Computed values

Formula & Space group & Case & Functional & Remark & ⁶⁹Ga isotropic hyperfine coupling [MHz] & Anisotropic part (A∥ − a$_{iso}$)/2 of the ⁶⁹Ga hyperfine interaction [MHz] \\
\hline
gallium nitride (GaN) & - & Fe$_{Ga}$-Cd$_{Ga}$ complex, charge 0, spin 2, about C1 symmetry, nucleus: Ga with 4 N at 1.93 to 1.96 Å, 3.23 Å from the atom with the most spin & r²SCAN on HSE06 geometries & the isotropic part lacks core polarization; in a test radical the isotropic part was over 25% off the all-electron value & 22.8 & 2.11 \\
beta-Ga$_{2}$O$_{3}$ & C2/m, no. 12 & Zr$_{Ga}$-Ca$_{Ga}$ complex, charge +1, spin 1/2, on the Ga site with 6 O at a mean 2.00 Å and the Ga site with 6 O at a mean 2.00 Å, about C1 symmetry, nucleus: Ga with 4 O at 1.80 to 1.91 Å, 1.91 Å from the atom with the most spin & DD-PBE0 on HSE06 geometries & the isotropic part lacks core polarization & -72.6 & 1.89 \\
gallium phosphide (GaP) & - & Si$_{P}$ defect, charge 0, spin 1/2, about Cs symmetry, nucleus: Ga with 1 Si at 2.36 Å and 3 P at 2.36 to 2.38 Å, 2.36 Å from the atom with the most spin & HSE06 & probably depends on the cell's size; sensitive to the k-mesh; rough, as it's sensitive to the k-mesh; the isotropic part lacks core polarization & -39.2 & -0.72 \\
zinc-blende GaAs & F-43m & Si on As's site next to a vacancy of As, charge +1, spin 1/2, about Cs symmetry, nucleus: Ga with 3 As at 2.45 to 2.46 Å, with the most spin & HSE06 & this charge is never the stable one; the isotropic part lacks core polarization & 787 & 70.0 \\
α-quartz SiO2 & P3221 & As on Si's site next to Ga on Si's site, charge +1, spin 1/2, about C1 symmetry, nucleus: Ga with 4 O at 1.75 to 1.94 Å, part of the defect, 1.94 Å from the atom with the most spin & r²SCAN on HSE06 geometries & HSE06, which gave the structure, may spread the hole too far; the isotropic part lacks core polarization; in a test radical the isotropic part was over 25% off the all-electron value & -66.7 & -1.31 \\
rutile GeO$_{2}$ & P4$_{2}$/mnm, no. 136 & Ga$_{Ge}$-Ga$_{Ge}$ complex, charge 0, spin 1, about Cs symmetry, nucleus: Ga with 6 O at 1.87 to 2.08 Å, part of the defect, 2.04 Å from the atom with the most spin & PBEsol on HSE06 geometries & not a gapped ground state in this method; the isotropic part lacks core polarization & -31.2 & -0.46 \\
α-Al$_{2}$O$_{3}$ & R-3c, no. 167 & Ga$_{Al}$-C$_{Al}$ complex, charge +3, spin 1, about C1 symmetry, nucleus: Ga with 5 O at 1.84 to 2.11 Å, part of the defect, 3.36 Å from the atom with the most spin & HSE06 & the isotropic part lacks core polarization & -2.72 & 0.28 \\
indium gallium zinc oxide (InGaZnO$_{4}$) & P2/m, no. 10 & F$_{i}$-Li$_{Zn}$ complex, Ga and Zn ordered in rows, charge +1, spin 3/2, about C1 symmetry, nucleus: Ga with 5 O at 1.85 to 2.07 Å, 4.31 Å from the atom with the most spin & r²SCAN on HSE06 geometries & the isotropic part lacks core polarization; in a test radical the isotropic part was over 25% off the all-electron value & -33.2 & -0.76 \\